We ran PBE0 on KSi2P3 (C2/c) (on the r2SCAN structure) and found that its theoretical min. direct gap is 2.46 eV.
We ran GGA-PBEsol on cubic In3Yb (No. 221) and found that its ΔH_f is -0.42 eV per atom.
We ran vdW-DF2 on 413 MAX phase AlN3Ti4 and found that its elastic stiffness coefficient c33 is 332 GPa, its elastic stiffness coefficient c44 is 139 GPa and its elastic stiffness coefficient c66 is 134 GPa.
When trigonal Ni31Si12 (No. 150) is calculated with revPBE+D3, the Ni spin magnetic moment m_s is 0.00 Bohr magnetons.